Calculated properties

We ran a mean-field microkinetic model on RPBE//rev-vdW-DF2 (worse than guessing on published processes) on thermal ALD of Mo on Mo(110) from MoHCp(CO)3, then N2O (doses: 10 Pa for 2 s then 100 Pa for 10 s, with 5 s purges) (remark: this model missed its lab check; the model has no sink for the precursor's carbon, so any that stays limits growth; saturation is unsure, as dense layers rebuild the surface; no growth of Mo, with solid Mo4O11 favoured; that may be false, as this functional puts deposition too far uphill) and found that its net Mo deposition per ALD cycle at 100 °C is 0.00 atoms/nm².